DFT results

According to DFT (r2SCAN), zinc blende Al0.83Sc0.17N with Ga on 8.33% of the cation sites (stress-free, one quasi-random Al36Sc8Ga4N48 cell) has a lattice parameter a of 4.464 Å. According to hybrid DFT (HSE06), (Ca, Ge)-codoped w-AlN with Ca on 4.17% and Ge on 4.17% of cation sites (0 GPa, Al44Ca2Ge2N48 quasirandom supercell, single configuration) has a v_L along c at constant D of 10.63 km/s. At the r²SCAN+rVV10//rev-vdW-DF2 level, the reaction Ir(C2H4)2(acac)* + H* → Ir(C2H4)2* + Hacac* on Ir(111) (Hacac: acetylacetone (enol), acac: acetylacetonate) (remark: the same calculation in rev-vdW-DF2 missed its lab check; only an estimate, as no saddle converged) shows an activation barrier with respect to the separately adsorbed reactants of 0.55 eV. According to DD-PBE0, O interstitial in amorphous InGaZnO4 (at a site where it rests at charge 0 as a peroxide ion, with O bonded to Ga at 1.95 Å, In at 2.29 Å, and O bonded to Ga at 1.90 Å, Zn at 1.97 Å, Fermi level at the conduction band minimum, against ½O2) (remark: a learned potential made the glass; not checked against measurements, and a related check on crystals missed; a single hole may be bound too weakly; one site in one model) has an E^f (q = -1) of 0.29 eV. According to ωB97M-V//ωB97X-D3(BJ), the dissociative attachment process e + TaOI2 → I + TaOI⁻ in the gas phase (remark: not checked against measurements; includes a large, rough spin-orbit shift) has a thermochemical threshold at 0 K of 1.71 eV. At the rev-vdW-DF2 level, the reaction SiF2N(CH3)2* → SiFN(CH3)2* + F* on Ni-terminated δ-Ni2Si(100) (axes b < a < c) (remark: this method missed its lab check) shows an activation energy from the adsorbed reactant of 1.02 eV. According to r²SCAN+rVV10//rev-vdW-DF2, the reaction Mo((CH3)3CN)* → Mo* + (CH3)3CN* on Si-terminated hexagonal MoSi2(10-11) (remark: this method puts whole depositions too far uphill) has a reaction energy with each species adsorbed separately of 0.90 eV. At the DFT-LDA level, wurtzite GaN with Mg on 6.25% of the cation sites and compensating vacancies on 2.08% of the N sites (stress-free, one quasi-random Ga45Mg3N47 cell) (remark: not checked against measurements) shows a kt² of 2.1 %.